cubic aluminium trifluoride, -3% biaxial strain parallel to (001) by vdW-DF-cx -> average electron effective mass 0.57 m_e
Br1 N1 Ni2 (P-6m2) by PBEsol -> net magnetic moment μ 0.0 μB/atom
MgZn2SeTe2 (P3m1) by PBE -> volume 29 A^3/atom
I5 La3 Si1 (P-1) by PET-OMAD-S (machine-learned potential) (remark: without LO-TO splitting) -> maximum zone-center phonon frequency (no LO-TO splitting) 556 cm^-1